Calculated properties

amorphous InGaZnO4 (cooled at 3 K/ps), O atom (bonded to 1 In, 1 Ga and 2 Zn; 2.94 Å from the defect) at an O vacancy (charge 0; the missing O was bonded to 2 Ga and 1 Zn; nearest metals Zn at 1.4 Å, Ga at 1.6 Å, Ga at 2.6 Å, Ga at 3.2 Å and Zn at 3.5 Å) by LAK on r2SCAN geometries (remark: such values missed their lab check; a learned potential made the glass) -> ¹⁷O quadrupole coupling C_Q (eQV_zz/h) -2.25 MHz
the aqueous cleavage of the Si-O bond of Si(NH2)2(OH)-OSiH3 (a cluster model of silicon oxynitride) by H3PO4, 3 further explicit waters, etchant at 1 mol/L, associative path by LC-ωPBE-D3(BJ)/SMD//B3LYP-D4 (remark: this method missed its lab check; in ωB97M-V/SMD it lies below a neighboring minimum, so is no barrier from that side) -> Gibbs free energy of the fourth transition state (2 H transfers) relative to the separated reactants at 25 °C -18.4 kJ mol⁻¹
Lu-doped layered hexagonal GaN (16.7% of cation sites, layers held flat), stress-free, one quasi-random Ga40Lu8N48 cell by r2SCAN+rVV10 (remark: not checked against measurements) -> energy difference from the wurtzite phase, E − E_wurtzite 352.1 meV per formula unit
the reaction SiH3F* → SiH3* + F* on Si-terminated MnP-type RhSi(011) (axes b < a < c) by r2SCAN+rVV10//rev-vdW-DF2 (remark: the same calculation in rev-vdW-DF2 missed its lab check; only an estimate, as no saddle converged) -> E_TS − E_IS, with the adsorbed reactant as initial state 0.32 eV, apparent activation barrier, referenced to the gas-phase reactant -0.57 eV
amorphous ternary oxide containing indium and gallium in a mole ratio of 2 to 1, O atom (neighbours Ga at 1.89 Å (which has 4 O), In at 2.16 Å (5 O), In at 2.31 Å (6 O), In at 2.35 Å (6 O); 2.71 Å from the defect) at an O vacancy (charge +1; the missing O was bonded to 1 In and 2 Ga; nearest metals Ga at 2.0 Å, In at 2.1 Å, Ga at 2.6 Å, Ga at 2.9 Å and In at 3.6 Å) by HSE06 on r2SCAN geometries (remark: not checked against measurements; a learned potential made the glass; the structure isn't a minimum in HSE06; it may ionize in a larger cell; this form is never the stable one in HSE06) -> ¹⁷O Fermi contact term -55.7 MHz, smallest-magnitude principal value of the ¹⁷O hyperfine tensor -50.1 MHz, ¹⁷O hyperfine coupling A_yy (intermediate-magnitude principal value) -50.2 MHz, principal value of A(¹⁷O) with the largest magnitude -66.7 MHz
CH2OH* → HCHO* + H* on Mo(110) by RPBE//rev-vdW-DF2 (remark: not checked against measurements) -> surface reaction energy ΔE, each adsorbate in its own cell -1.11 eV
amorphous phase of In-Ga-Zn-O with 1:3:2 cation stoichiometry, Zn atom (bonded to 4 O at 1.91 to 2.01 Å), defect-free, quenched sample 1 by LAK on r2SCAN geometries (remark: such values missed their lab check; a learned potential made the glass) -> QCC C_Q for Zn-67 22.6 MHz
O2 on Ru(0001)-(1×1)-H with H in fcc hollow sites, coverage 0.99 per nm², intact by vdW-DF2 (remark: not checked against measurements; at best metastable, as a reacted form is lower in r2SCAN+rVV10; a bond of the surface opens) -> adsorption energy, defined as E(adsorbate/surface) − E(surface) − E(free adsorbate) -0.60 eV